{"formula": "low-density amorphous InGaZnO4 (4.75 g/cm³)", "case": "In atom (bonded to 5 O; 2.65 Å from the defect) at an O vacancy holding two H (charge 0; as two H on metals; the missing O was bonded to 1 Ga and 2 Zn; nearest metals Ga at 1.8 Å, Zn at 2.0 Å, Zn at 2.8 Å, In at 2.9 Å and Ga at 3.7 Å)", "xc": "LAK on r2SCAN geometries", "remark": "such values missed their lab check, which had only other elements; a learned potential made the glass", "¹¹⁵In nuclear quadrupole coupling constant (C_Q) [MHz]": -151}
{"formula": "amorphous SiO2 with 4.1 OH per nm²", "case": "reaction OH* + APTES → C9H22NO3Si* + H2O (APTES = (3-aminopropyl)triethoxysilane), 1.45 nm² cell", "xc": "optB88-vdW//r2SCAN+rVV10", "remark": "not checked against measurements; one patch of a glass that a learned potential made; the slab has a lower form", "energy change of reaction from isolated reactants to adsorbed products [eV]": -1.50, "ΔE_r for non-interacting reactants going to non-interacting products [eV]": -0.56, "desorption energy of the gaseous by-product [eV]": 0.94}
{"formula": "Si(111) whose top-layer Si atoms each carry one H", "case": "etch step (*Si)2Si(OH)2 + H2O(g) + NH3(g) → (*Si)Si(OH)3 + *SiH + NH3(g) (H2O breaking the Si-Si back bond, with NH3 as the proton's relay; once the site has reacted with 1 H2O), 1.15 nm² cell", "xc": "RPBE//r2SCAN+rVV10", "remark": "not checked against measurements", "total co-adsorption energy of the two molecules in the initial state, negative for binding [eV]": -0.43, "energy change of reaction, separated reactants to products after desorption [eV]": -0.26, "energy of the adsorbed product state with respect to the separated reactants [eV]": -0.53, "product desorption energy [eV]": 0.27}
{"formula": "ruthenium", "sg": "P6_3/mmc, #194", "case": "adsorbed atomic F on the (0001) surface, unreconstructed, with the A step (close-packed, with a square microfacet), on the vicinal (01-19) surface with terraces 10.5 Å wide on average, between A and B steps in turn, one F per 8.1 Å of step, with F at the step, bonded to 1 Ru of the step's edge", "xc": "DFT (PBEsol)", "remark": "not checked against measurements; on a coarse k-mesh; may be a saddle", "energy above the most favorable binding site at the step [eV]": 0.20}
{"formula": "monoclinic hafnium oxide", "case": "substitutional Co impurity at the Hf site, net spin 4 μB at charge -1 and 3 μB at charge -2", "xc": "HISS", "remark": "from an extrapolated curve; such barriers missed their lab check, and real ones can be far lower", "classical barrier for electron capture at charge state -1 (configuration-coordinate diagram) [eV]": 2.25}